* zinc-blende MgSe, (001)-plane biaxial strain: +3%: HSE06+BSE optical reflectivity at a wavelength of 589 nm 17.88 %, refractive index at 589 nm 2.465 [observed: unstrained MgSe (phase not stated): refractive index = 2.42 (at 589 nm)]
* SnTe [P6₃/mmc], starting prototype: NiAs: r²SCAN optical reflectivity at a wavelength of 589 nm 61.00 %, refractive index at 589 nm 5.343, k at 589 nm 3.817, refractive index at 193 nm 0.642, k at 193 nm 2.071 [observed: SnTe (Fm-3m): refractive index = 6.5]
* SrPO₃ [I4/mmm]: HSE06+BSE optical reflectivity at a wavelength of 589 nm 19.07 %, refractive index at 589 nm 2.551
* Ni₂SrBa₃As₂O₁₂ [P-4m2]: r²SCAN (remark: doubtful: two programs disagree under PBEsol) optical reflectivity at a wavelength of 589 nm 43.98 %